Compound  Symmetry  Case  Method  Result
gallium nitride (GaN)  P63mc, No. 186  Al_Ga at the perfect basal screw dislocation, Burgers vector 1/3⟨11-20⟩, line along ⟨11-20⟩, core structure: shuffle set, in the middle of a six-membered ring, one defect per 12.7 Å of line  r²SCAN  nearest-neighbor distance of Al at the dislocation core, charge state 0 1.87 Å; net atomic charge of Al at the dislocation core from Löwdin population analysis, charge state 0 1.10 e; distance from the dislocation core center to the most stable site, q = 0 4.0 Å; ΔV/V (Voronoi) of its most favorable site in the clean core (q = 0) 0.1 %
silicon carbide (SiC)  F-43m, No. 216  Al_Si at the (110) APB, translated along the interface relative to the ideal geometry, total charge -1  r²SCAN  dNN(Al), site closest to fault plane 1.956 Å; dNN(Al) far from the fault 1.973 Å